- Ge2Sn5Si (space group Cmm2), +3% biaxial strain in the (001) plane, other dimensions held: PBEsol lowest optical-branch frequency at the BZ center (negative for an imaginary mode) 41.91 cm^-1
- Al2 As3 In4 Sb3 (space group P3m1, no. 156), on the lattice of In4Ga2As3Sb3: PET-MAD-S 1.6 (machine-learned potential) lowest optical-branch frequency at the BZ center (negative for an imaginary mode) 26.26 cm^-1
- Mg4 Pb1 Se3 Te2 (space group Cm, no. 8): PBEsol lowest optical-branch frequency at the BZ center (negative for an imaginary mode) 29.36 cm^-1, ⟨ε<sub>∞</sub>⟩ 6.144, directionally averaged long-wavelength refractive index 2.479
- FeAu5 (space group Cmmm): r²SCAN lowest optical-branch frequency at the BZ center (negative for an imaginary mode) 51.04 cm^-1
- Ca1 Rh4 Sn4 Sr1 (space group Cmmm, no. 65): r²SCAN lowest optical-branch frequency at the BZ center (negative for an imaginary mode) 54.21 cm^-1
- In2Ga2PAs3 (space group R3m), at 4 GPa: r²SCAN lowest optical-branch frequency at the BZ center (negative for an imaginary mode) 37.80 cm^-1
- Al1 Ga2 N5 Y2 (space group R-3m, no. 166), on the lattice of Y2Sc2AlN5: r²SCAN lowest optical-branch frequency at the BZ center (negative for an imaginary mode) -231.2 cm^-1
- Mn1 Nb4 (space group I4/m, no. 87), +3% biaxial strain in the (001) plane: HISS lowest optical-branch frequency at the BZ center (negative for an imaginary mode) 151.4 cm^-1
- Nb1 Ru1 Si1 (space group P-6m2, no. 187), +3% biaxial strain in the (10-10) plane, other dimensions held: PBEsol lowest optical-branch frequency at the BZ center (negative for an imaginary mode) 118.1 cm^-1
- Ge1 Ru2 Si1 Y1 (space group I4mm, no. 107), +1% biaxial strain in the (001) plane: PBEsol lowest optical-branch frequency at the BZ center (negative for an imaginary mode) 128.1 cm^-1
- LaSeF (space group P-6m2): LDA lowest optical-branch frequency at the BZ center (negative for an imaginary mode) 135.6 cm^-1
- ordered Ba<sub>0.5</sub>Sr<sub>0.5</sub>F (space group R-3m, no. 166), +3% biaxial strain in the (0001) plane: HSE06 lowest optical-branch frequency at the BZ center (negative for an imaginary mode) 70.31 cm^-1